First-principles data

Formula, Symmetry, Case, Theory, Result
Sc2Ti2O7, "C2/m, No. 12", Cr dopant on a Ti site, "the study of a defect (r2SCAN, against HSE06's band edges)", "defect's formation energy in mid-gap, under the growth that favours it 0.20 eV; defect's formation energy in mid-gap on its cheapest site, under the growth that favours it 0.20 eV"
BaMgO2, P3121, interstitial Be, "the study of a defect (r2SCAN, against HSE06's band edges)", "defect's formation energy in mid-gap, under the growth that favours it 0.06 eV; interstitial's formation energy in mid-gap, from its element -0.78 eV"
CuAl5Se8, F-43m, As on Se's site, "the study of a defect (r2SCAN, against HSE06's band edges)", "defect's formation energy in mid-gap, under the growth that favours it 0.75 eV"
Ba2Bi2O5, "P21/c, No. 14", Na dopant on a Bi site, "the study of a defect (r2SCAN, against HSE06's band edges, with one trapped carrier's self-interaction removed)", "defect's formation energy in mid-gap, under the growth that favours it 1.32 eV"
NiSi64, "R-3m, No. 166", Mg dopant on a Si site, "the study of a defect (r2SCAN, against HSE06's band edges)", "defect's formation energy in mid-gap, under the growth that favours it 2.26 eV"
Ag2HgGeSe3S, "Cm, No. 8", Pd dopant on an Ag site, "the study of a defect (r2SCAN+rVV10, against HSE06's band edges)", "defect's formation energy in mid-gap, under the growth that favours it 1.06 eV"
Ca2Bi2O5, "P-1, No. 2", P dopant on a Bi site, "the study of a defect (r2SCAN, against HSE06's band edges)", "defect's formation energy in mid-gap, under the growth that favours it 1.34 eV"
Si2Se, Cmcm, interstitial H, "the study of a defect (r2SCAN+rVV10, against HSE06's band edges)", "defect's formation energy in mid-gap, under the growth that favours it 1.62 eV"
PbPtBr6, "C2/c, No. 15", Na dopant on a Pb site, "the study of a defect (r2SCAN+rVV10, against HSE06's band edges, with one trapped carrier's self-interaction removed)", "defect's formation energy in mid-gap, under the growth that favours it 0.66 eV"
Ag2HgSiTeS3, Cm, interstitial H, "the study of a defect (r2SCAN+rVV10, against HSE06's band edges)", "defect's formation energy in mid-gap, under the growth that favours it 1.25 eV"
Ta2W2O11, "R-3m, No. 166", Br dopant on an O site, "the study of a defect (r2SCAN+rVV10, against HSE06's band edges, with one trapped carrier's self-interaction removed)", "defect's formation energy in mid-gap, under the growth that favours it 0.22 eV"
sphalerite-type CdSe, -, Cd interstitial, "the study of a defect (r2SCAN, against HSE06's band edges)", "defect's formation energy in mid-gap, under the growth that favours it 0.27 eV; interstitial's formation energy in mid-gap, from its element 0.27 eV"